reactant-side complex (gas-phase ligand exchange, Ga(CH₃)₂F + Al(CH₃)₃ → Ga(CH₃)₃ + Al(CH₃)₂F), singlet by r2SCAN-D4//ωB97X-D3(BJ) (remark: not checked against measurements) → enthalpy at 298 K relative to the separated reactants -63.0 kJ/mol